C5H9N9 (P21/m)
functional: r2SCAN+rVV10
theoretical band gap E_g: 3.4 eV